- tetragonal FrAuH₃ [I4/mmm, tetragonal]: r2SCAN meta-GGA energy of formation -0.2 eV/atom
- orthorhombic V₂Ni₂Ga [Cmmm, orthorhombic]: r2SCAN meta-GGA electrons per atom (filled shells, Ga 4p) 2.6, band centre from the Fermi level (filled shells, Ga 4p) -3.76 eV
- rhombohedral Y₂RuAl₃ [R3̄m, rhombohedral]: r2SCAN meta-GGA width of hyperbolic range 0.00 eV, mean interband ε2 from 800 to 2500 nm 38
- Ag7SeF5 [Cmcm]: r2SCAN meta-GGA volume 15 Å³/atom